DFT results

crystal, system, theory, remark, result
"Si(100)-(2×1), with one H on each dimer atom, then modified (H replaced by Cl: 6.8 per nm²)", "recoil ejection of Cl from the surface, kick along the outward normal to the Cl atom, which has 1 Cl-Si bond to the surface and is outermost, 1.18 nm² cell at 0 K", PBEsol on r2SCAN geometries, the same calculation in r2SCAN missed its lab check on differences between elements' cohesive energies, frozen-atom removal energy (to take neutral Cl far away with every atom frozen) 4.33 eV
rearranged form of amorphous SiO2 with F, "recoil ejection of F from the surface, kick along the outward normal to the F atom, which has 1 F-Si bond to the surface and is outermost, 1.45 nm² cell at 0 K", HSE06 on r2SCAN geometries, not checked against measurements; a learned potential made the glass, frozen-atom removal energy (to take neutral F far away with every atom frozen) 6.95 eV
rearranged form of bare β-Si3N4(0001), "recoil ejection of N from the surface, kick 50° from the outward normal at a random open azimuth to the N atom, which has 2 N-Si bonds to the surface and is outermost, 1.50 nm² cell at 0 K", r2SCAN+rVV10 on r2SCAN geometries, not checked against measurements, frozen-atom removal energy (to take neutral N far away with every atom frozen) 7.54 eV